formula, symmetry, method, net moment [μB per atom]
ReO2Br2, No. 139, r2SCAN+rVV10, 0.00
ScZrGa, P63/mmc, r²SCAN, 0.00
CsAgFe2I8, No. 147, r2SCAN+U+rVV10, 0.00
Sr6CeO8, Fm-3m, r²SCAN, 0.00